First-principles data

Task: estimate the HSE06 result for the (100) surface of Sr5As4 [Cmce] (ending in As over 2 Sr, from the bulk band edges).
Answer: ionization energy 4.75 eV

Q: What does r2SCAN give for the trigonal TcCs$_2$F$_6$(10-10) surface [P-3m1] (top layer Cs, then F, from the bulk band edges)?
A: The ionization energy is 4.95 eV.

Q: What does r²SCAN+rVV10 give for the orthorhombic ordered In$_{0.2}$Al$_{0.8}$Sb(010) surface [Imm2] (top layer InSb, then AlSb, from the bulk band edges)?
A: The ionization energy is 4.82 eV.

Q: What does r²SCAN+rVV10 give for the monoclinic C$_4$H$_4$CdN$_4$O$_6$(001) surface [P2$_1$/c] (top layer O (out of CHO), then O, N (out of HN), O (out of HO) and O, from the bulk band edges)?
A: The ionization energy is 8.33 eV.

Task: estimate the r²SCAN+rVV10 result for the (111) surface of BaSrCa2Te4 [P2/m] (ending in BaSrCa2Te4 over BaSrCa2Te4, from the bulk band edges).
Answer: ionization energy 4.59 eV

Q: What does HSE06 give for the (010) surface of SbOCl [P21/c] (ending in Sb over O, from the bulk band edges)?
A: The ionization energy is 6.90 eV.

Task: estimate the r2SCAN result for the tetragonal Ga$_3$Ir(111) surface [P4$_2$/mnm] (top layer Ga, then half a plane of Ga and 2 Ga, from the bulk band edges).
Answer: ionization energy 4.48 eV

Task: estimate the r2SCAN result for the (0001) surface of Ca6GaN5 [P63/mcm] (ending in half a plane of Ca over 2 N, from the bulk band edges) (remark: The ionisation energy lies outside the usual range, so it may be wrong).
Answer: ionization energy 2.49 eV

Q: What does r²SCAN+rVV10 give for the tetragonal BaTe$_3$(201) surface [P-42$_1$m] (top layer half a plane of Ba, then 3 Te, from the bulk band edges)?
A: The ionization energy is 4.68 eV.

Q: What does r²SCAN+rVV10 give for the monoclinic C$_8$H$_{12}$Li$_2$N$_2$O$_{13}$(10-1) surface [P2$_1$/m] (top layer LiO$_2$, then H$_6$O$_2$, from the bulk band edges)?
A: The ionization energy is 7.27 eV.

Q: What does r²SCAN+rVV10 give for the (101) surface of BaMgBiF [P4/nmm] (ending in Ba over MgF, from the bulk band edges)?
A: The ionization energy is 2.90 eV.

Task: estimate the r²SCAN+rVV10 result for the (110) surface of Pb9O4Br10 [P4/n] (ending in half a plane of PbBr over Br, from the bulk band edges).
Answer: ionization energy 6.71 eV

Task: estimate the r²SCAN+rVV10 result for the monoclinic InMg$_2$AgSe$_4$(010) surface [Cm] (top layer InMg2AgSe4, then InMg2AgSe4, from the bulk band edges).
Answer: ionization energy 5.44 eV

Task: estimate the r²SCAN+rVV10 result for orthorhombic Mo1 Rb2 S4(100) surface [Pnma] (outermost layer RbS₂, subsurface S, half a plane of Mo and Rb, from the bulk band edges).
Answer: ionization energy 5.86 eV

Q: What does HSE06 give for the spinel Cr$_2$ZnS$_4$(100) surface (top layer half a plane of Zn, then 2 S, from the bulk band edges)?
A: The ionization energy is 6.57 eV.

Q: What does HSE06 give for the (100) surface of CaBiCuS3 [P21/m] (ending in Cu over S, from the bulk band edges)?
A: The ionization energy is 5.12 eV.

Q: What does HSE06 give for the (101) surface of Ag2Ti2P2S11 [Pnma] (ending in 2 S over AgS3, from the bulk band edges)?
A: The ionization energy is 6.17 eV.

Q: What does HSE06 give for the (101) surface of Ag2GaAlS4 [I-4] (ending in Ag over S, Ag, S and Ga, from the bulk band edges)?
A: The ionization energy is 6.35 eV.

Q: What does HSE06 give for the tetragonal HfBa$_4$As$_4$(210) surface [P4$_2$/nmc] (top layer Ba (out of BaAs), then As (out of BaAs), Ba (out of BaAs), As (out of BaAs), Ba (out of BaAs), Hf, As (out of BaAs) and BaAs, from the bulk band edges)?
A: The ionization energy is 3.17 eV.

Task: estimate the r²SCAN+rVV10 result for the (110) surface of Ca4BiSbO [I4mm] (ending in half a plane of Ca over Ca2BiSbO, from the bulk band edges).
Answer: ionization energy 2.67 eV

Task: estimate the HSE06 result for the cubic ordered Mg$_{0.125}$Zn$_{0.875}$Se(110) surface [F-43m] (top layer MgZn$_3$Se$_4$, then Zn$_4$Se$_4$, from the bulk band edges).
Answer: ionization energy 6.31 eV

Task: estimate the r²SCAN+U result for the tetragonal NiLa$_2$O$_4$(112) surface [P4$_2$/ncm] (top layer O, then half a plane of O and LaO, from the bulk band edges).
Answer: ionization energy 4.16 eV

Q: What does HSE06 give for the (110) surface of HgCdSe2 [I-42d] (ending in HgCdSe2 over HgCdSe2, from the bulk band edges)?
A: The ionization energy is 5.99 eV.

Q: What does HSE06 give for the (01-12) face of rhodochrosite (MnCO₃) (top layer half a plane of CO, then O, from the bulk band edges)?
A: The ionization energy is 7.82 eV.